## Ni₂SnO₄ in #227
r2SCAN+U results
remark: with a gain too small to trust
magnitude of the spin-spiral wave vector q: 351 ° per nm
spin-spiral period: 10 Å
angular deviation δθ from collinearity for the nearest twisted spin pair in the magnetic spiral: 75 deg